Simulation summary

Crystal & Case & Functional & Remark & In 1s BE shift (initial state only) vs. mean In BE of the defect-free film [eV] & Initial-state In 1s core-level shift (CLS) from the same atom's binding energy in the pristine structure [eV] \\
\hline
a-InZnO (In:Zn = 1:2) & In atom (bonded to 5 O; to 6 O without the defect; 2.71 Å from the defect) at an O vacancy (charge 0; the missing O was bonded to 3 In and 2 Zn; nearest metals Zn at 1.6 Å, In at 1.9 Å, In at 2.4 Å, Zn at 2.4 Å and In at 2.7 Å) & r2SCAN meta-GGA & not checked against measurements; a learned potential made the glass; includes a lasting rearrangement of the glass; with the core hole its sign may differ & 0.35 & 0.19 \\
amorphous In-Ga oxide (In:Ga = 1:1) & In atom (with a share of the trapped electrons; neighbours O at 2.13, 2.19 and 2.28 Å; nearest metal Ga at 3.42 Å; 2.4 Å from the defect) at interstitial H (charge -1; as a hydroxyl; nearest metals In at 2.4 Å, Ga at 2.4 Å, Ga at 2.5 Å, Ga at 2.8 Å and Ga at 3.1 Å) & r2SCAN meta-GGA & not checked against measurements; a learned potential made the glass; it may ionize in a larger cell; metals trap two of the electrons, and in HSE06 such forms are almost never as stable as charge +1; without the cell's charged background, about 0.2 eV higher per unit of positive charge; with the core hole its sign may differ & -0.19 & -0.93 \\